Calculated properties

Calculations on trigonal ordered Sn0.5Ge0.5Pb2 [No. 164] with GGA-PBEsol yield a mean atomic volume of 36.4 Å3/atom.